Computed values

## single Ru atom adsorbed at the B step edge (triangular microfacet) of Rh(111)
r2SCAN+rVV10 results
remark: this method missed its lab check on barriers; the adatom is metastable, as it's lower once it enters or rearranges the surface; the program warned about an electronic state; functionals disagree on its spin; the slab's magnetism may be an artefact
barrier for adatom descent by rolling over the step edge, from the upper-edge site: 0.472 eV
interlayer diffusion barrier by the exchange (push-out) mechanism, from the upper step edge: 0.061 eV
excess energy of the exchange-descent transition state over the terrace-diffusion transition state: 0.140 eV

## lone Ag adatom at a step of W(110) whose edge runs along a close-packed row
r2SCAN+rVV10 results
remark: this method missed its lab check on barriers; a lower route may have been missed; the slab's magnetism may be an artefact
barrier for adatom descent by rolling over the step edge, from the upper-edge site: 0.387 eV